(-121) twin boundary in the monoclinic phase of HfO2 / HSE06 (remark: not checked against measurements) / GB energy 1.526 J m-2
aqueous-phase reaction of HF with Si(SiH3)2(OH)-SiH3 (Si cluster model) that breaks the Si-Si bond, 3 further explicit waters, etchant at 1 mol/L, associative path / LC-ωPBE-D3(BJ)/SMD//B3LYP-D4 (remark: this method missed its lab check; the change with temperature is unreliable) / log10 of the per-bond transition state theory rate in s⁻¹ at 80 °C in 1 M etchant -4.8
Al3Sc (Pm-3m), N trapped at a vacancy of Al / r2SCAN (remark: not checked against measurements) / common logarithm of the vacancy content per matrix atom that puts half of the N in N–vacancy complexes at 100 °C -9.9 / common logarithm of the vacancy content per matrix atom that puts half of the N in N–vacancy complexes at 400 °C -5.8 / common logarithm of the vacancy content per matrix atom that puts half of the N in N–vacancy complexes at 800 °C -3.8
excess nitrogen atom in a-MoN, mean over cells, without zero-point energy / r2SCAN (remark: not checked against measurements; a most stable site has a host atom moved to another place, and a lower one may have been missed; a learned potential made the glass) / ΔE_sol per atom from N2(g) at the lowest-energy site -0.72 eV
Co at the Σ13 (320)[001] symmetric tilt grain boundary in fcc Cu, one solute atom per 0.69 nm² / PBEsol (remark: the same calculation in r2SCAN missed its lab check) / minimum segregation energy over all sites, relative to a substitutional site in bulk Cu (negative if bound) 0.19 eV
amorphous SiO2 with 4.1 OH per nm², tricarbonyl(trimethylenemethane)ruthenium adsorbed on a full inhibitor layer of trimethoxy(propyl)silane (bound by Si(nPr)(OMe)3 + H* → SiC5H13O2* + CH4O; 2.8 per nm²), 1.45 nm² cell, gas at 10 Pa / transition-state theory on optB88-vdW//r²SCAN+rVV10 (remark: not checked against measurements; one patch of a glass that a learned potential made; the slab has a lower form; with estimated vibrations) / log10 of the equilibrium fractional coverage by the intact molecule at 250 °C, ignoring reactions -8.5
Re(0001) with 3.8 F per nm² on its terrace, etch step *ReF2 + *F → ReF3(g) (the Re is an adatom, and takes F from the terrace), 1.05 nm² cell / rev-vdW-DF2//r²SCAN+rVV10 (remark: not checked against measurements; a structure isn't fully relaxed) / reaction energy excluding product desorption 0.05 eV
rhombohedral BaTiO3 (R3m), carbon substitutional on titanium, with the pure elements as reservoirs / r²SCAN with HSE06 band edges (remark: not checked against measurements) / formation energy with the Fermi level at midgap 7.04 eV / q minimizing the formation energy E_f(q) at E_F = E_g/2 above the VBM 0.00 e
pristine RuAl(110), surface Ru atom (bonded to H, 6 Al and 4 Ru; level with the adsorbate-free surface's top heavy atom) beside reacted dicobalt hexacarbonyl tert-butylacetylene (split into C10H9Co2O4 (on Al and Ru), 2 × CO (on Ru) and H (on Ru)), coverage 1.00 per nm² / r²SCAN+rVV10 (remark: other products may be lower) / d_Ru-H 1.80 Å / smallest bonded Ru–Al distance 2.56 Å / Ru-Al bond length (max) 2.61 Å / shortest Ru–Ru bond length 2.98 Å / maximum Ru–Ru bond length 3.01 Å
single Ca atom on freestanding 1H-WS2 monolayer with one S vacancy in the top S layer, at the transition state for passing through / r²SCAN+rVV10 / atom height above the monolayer mid-plane -0.59 Å / net Bader charge of Ca 1.19 e / Hirshfeld magnetic moment of Ca 0.00 μB / N↑ − N↓ 0 μB / nearest-neighbour Ca–S distance 2.38 Å / nearest-neighbour Ca–W distance 2.45 Å
gas-phase dissociative ionization e⁻ + LaMeCl2 → LaCl2 + CH3⁺ + 2 e⁻ / CCSD(T)//ωB97X-D3(BJ) (remark: not checked against measurements) / thermodynamic threshold energy at 0 K 12.57 eV
interstitial hydrogen close to the interface between SiO2 and GaN(1-100), 5.7 Å into the GaN from interface 1, bonded to 1 Ga + 1 N at charge +1, bonded to 3 Ga at charge -1 / TASK (remark: one site in one model; the H stays a proton, with its electrons on the stack's own atoms; the same calculation in HSE06 missed its lab check) / effective correlation energy U for defect charge q = 0 -1.39 eV
a-InGaZnO (In:Ga:Zn = 2:2:1), O atom (of a hydroxyl; neighbours Zn at 2.02 Å (which has 4 O), In at 2.12 Å (5 O); H at 0.978 Å; 0.98 Å from the defect) at interstitial H (charge +1; as a hydroxyl; nearest metals Zn at 2.4 Å, In at 2.4 Å, Zn at 2.6 Å, Ga at 2.7 Å and Zn at 2.9 Å) / r²SCAN ΔSCF (remark: a learned potential made the glass; without the cell's charged background, about 0.2 eV higher per unit of positive charge) / oxygen 1s core-level binding energy minus its mean value in the film without defects 1.35 eV
atomic O adsorbed on bare α-Al2O3(1-102), coverage 0.82 per nm² / RPBE-D3//r²SCAN+rVV10 (remark: not checked against measurements) / binding energy to the surface (negative if bound) -1.80 eV / adsorption energy relative to ½ O2 1.09 eV
4H-SiC (P63mc), tantalum substitutional on silicon, on the quasi-cubic site of Si, net spin 0 μB at charge +1 and 1 μB at charge 0 / r2SCAN (remark: such energies were too low in their lab check) / vertical PL energy, conduction band electron captured by the defect at q = +1 0.14 eV / vertical defect-to-conduction-band transition energy, initial charge 0 0.79 eV / vertical photoluminescence energy for hole capture at charge 0 1.82 eV / vertical photoionisation energy for hole release from charge state +1 2.47 eV
bare Ru(0001) surface, reaction Ru(tmm)(CO)3 → Ru(tmm)(CO)2* + CO* (Ru(tmm)(CO)3 = tricarbonyl(trimethylenemethane)ruthenium) at a full inhibitor layer of pivalic acid (bound by tBuCOOH → C5H9O2* + ½ H2; 3.8 per nm²), less one molecule per cell,, 1.57 nm² cell, gas at 10 Pa / transition-state theory on r²SCAN+rVV10 (remark: not checked against measurements; from a constrained structure, not a true saddle; the inhibitors move aside, over an unknown barrier; the rate leaves out the wait in a deeper state, so may be far too fast; the top may be a constrained point on the way into the layer; with estimated vibrations) / log10 of the frequency factor for reaction of the adsorbed molecule in s⁻¹ at 250 °C 12.1 / base-10 logarithm of the unimolecular rate constant from the adsorbed state in s⁻¹ at 250 °C 6.3
TiN(111) ending in a complete oxygen layer at the would-be nitrogen sites, with every third O atom bonded to H, tetrakis(dimethylamido)molybdenum adsorbed, 0.93 nm² cell / transition-state theory on optB88-vdW//r²SCAN+rVV10 (remark: not checked against measurements; a lower, reacted state exists) / molecular desorption activation energy from the local Arrhenius slope at 250 °C 1.23 eV / lg(k_des/s⁻¹), molecular desorption, T = 150 °C 3.3 / lg(k_des/s⁻¹), molecular desorption, T = 250 °C 6.1 / lg(k_des/s⁻¹), molecular desorption, T = 350 °C 8.0 / lg(k_des/s⁻¹), molecular desorption, T = 450 °C 9.4
Ti(NMe2)4 adsorbed on hydroxylated bixbyite Y2O3(111), with 3.1 bridging OH per nm², coverage 0.52 per nm², intact / HSE06-D3//r²SCAN+rVV10 (remark: not checked against measurements) / binding energy to the surface (negative if bound) -2.01 eV
4-cation-layer rutile (P42/mnm) TiO2(101) slab in vacuum, bare / LDA on r²SCAN+rVV10 geometries (remark: not checked against measurements; these methods wrongly put other TiO2 phases below rutile) / E − E_bulk(rutile, P42/mnm) 521.9 meV per cation
pristine Mo(110), surface Mo atom (bonded to H and 10 Mo; level with the adsorbate-free surface's top heavy atom; one of 4 alike) beside reacted SiH2I2 (split into Si (on Mo), 2 × H (on Mo) and 2 × I (on Mo)), coverage 0.89 per nm² / r²SCAN+rVV10 (remark: other products may be lower) / d_Mo-H 1.93 Å / shortest Mo–Mo bond length 2.63 Å / maximum Mo–Mo bond length 3.16 Å
gaseous (tert-butyl)arsine (AsH2(tBu)), C atom (bonded to 3 H and C; one of 3 alike), isolated molecule / PBEsol ΔSCF on r²SCAN+rVV10 geometries (remark: its lab check passed, but lacked some of these elements) / C 1s BE (vs. E_vac, one-point calibration to experiment) 290.53 eV / carbon 1s core-electron binding energy shift (ΔCEBE) from C bonded to 4 H in gaseous CH4 -0.31 eV
tetragonal NbP (I41md), freestanding 0.44 nm thick membrane with (112) surface orientation, made, 4 atomic layers, unlike faces with the top one Nb-terminated, 300 K, current along [11-1] / r2SCAN (remark: not checked against measurements) / ballistic conductance per unit width at E − E_F = -0.2 eV 3.17 G₀/nm / ballistic conductance per unit width at E − E_F = -0.1 eV 0.890 G₀/nm / ballistic conductance per unit width at E − E_F = +0.1 eV 1.01 G₀/nm / ballistic conductance per unit width at E − E_F = +0.2 eV 2.15 G₀/nm
the transition state of the gas-phase oxidative addition RhCp(CO) + CH4 → RhH(CH3)Cp(CO), singlet path, step 2 of 2 / ωB97X-D3(BJ) / C-H bond length (bond that breaks during the reaction) 1.49 Å / Mayer bond index of the C-H bond that the reaction cleaves 0.37 / Rh–C separation for the bond created by the reaction 2.17 Å / MBO(Rh–C) for the bond formed during the reaction 0.66 / Rh–H separation for the bond created by the reaction 1.57 Å / MBO(Rh–H) for the bond formed during the reaction 0.61
SiF adlayer on the Si-terminated Mo5Si3(110) surface, 1.01 nm² cell / optB88-vdW//rev-vdW-DF2 (remark: not checked against measurements; lies above a mixture of thinner and denser layers in rev-vdW-DF2) / coverage-dependent average formation energy per adsorbate, θ = 6.0 nm⁻², relative to HF, SiH4 and H2 in the gas phase -1.46 eV